## InScAl2O6 (P21/c), (001) surface, 5.1 Å film
PBE results
surface formation energy: 0.92 J m-2

## NbScB2(100) surface (Pmn21, #31), 7.9 Å slab
PBE results
surface formation energy: 2.48 J m-2

## Al3Cu(10-10) surface (P-3m1, #164), 7.2 Å slab
EAM (force field) results
surface formation energy: 0.94 J m-2

## WC-type MoN(11-20) surface, 5.7 Å slab
PBEsol results
surface formation energy: 2.24 J m-2

## In3La(111) surface (Pm-3m, #221), 13.9 Å slab
PBE results
surface formation energy: 0.68 J m-2

## GdH3O3(0001) surface (P63/m, #176), 9.1 Å slab
PBE results
surface formation energy: 0.53 J m-2

## geversite (PtSb2), (001) surface, 6.5 Å slab
LDA results
remark: doubtful: it includes the strain energy of another functional's geometry
surface formation energy: 0.88 J m-2

## clinopyroxene MgGeO3(001) surface (C2/c, #15), 5.1 Å slab
MACE-MPA-0 (machine-learned potential) results
surface formation energy: 1.08 J m-2

## rock-salt AgCl (Fm-3m), (001) surface, 14.0 Å film
PET-MAD-S 1.6+D3(BJ) (machine-learned potential) results
surface formation energy: 0.36 J m-2

## ZnNiTe2 (P-3m1), (10-10) surface, 11.0 Å film
PET-OMat-S (machine-learned potential) results
surface formation energy: 0.18 J m-2

## α-Ti(11-20) surface, 4.4 Å slab
PBEsol results
remark: doubtful: it includes the strain energy of another functional's geometry
surface formation energy: 2.27 J m-2
observed: Ti (P63/mmc): mean surface energy 1.7 J/m²

## δ-TiH2(110) surface (Fm-3m, #225), 6.2 Å slab
PBEsol results
surface formation energy: 1.92 J m-2

## zinc blende BSb(110) surface, 7.4 Å slab
r2SCAN results
surface formation energy: 1.30 J m-2

## Al4P3As(010) surface (Cm, #8), 3.9 Å slab
PET-MAD-S 1.6 (machine-learned potential) results
surface formation energy: 0.76 J m-2

## CoHfSi(110) surface (F-43m, #216), 6.1 Å slab
PET-OMat-S (machine-learned potential) results
surface formation energy: 1.68 J m-2

## PdPtGe2(010) surface (Pmc21, #26), 18.8 Å slab
PET-OMat-S (machine-learned potential) results
surface formation energy: 1.35 J m-2